DFT results

DFT (LDA) gives SnPbSeTe [R3m, No. 160] (-2.4% uniaxial strain along [0001]) a strain-induced change in total energy of 2.435 meV per atom and a uniaxial tensile stress (negative in compression) of -1.143 GPa.